{"formula": "WGe2", "sg": "Pnma", "case": "at a temperature of 600 K", "xc": "r2SCAN", "median free path of the heat carriers [nm]": 21, "median group speed of heat-conducting phonon modes [km/s]": 2.7, "median relaxation time τ of the heat carriers [ps]": 7.9}